Computed values

## CuF2Li (#166)
r2SCAN meta-GGA results
volume: 10.3 Å³/atom

## NbRe4 (#139)
GGA-PBEsol results
bulk modulus: 338 GPa

## As2Ga4NP (#6)
MACE-MPA-0 (machine-learned potential) results
remark: without LO-TO splitting
top optical phonon: 409 cm-1

## AsB4PSb2 (#38), (010) plane strained biaxially by -1.5%
GGA-PBEsol results
energy relative to the unstrained cell: 6.931 meV/atom
mean in-plane stress, positive in tension: -4.941 GPa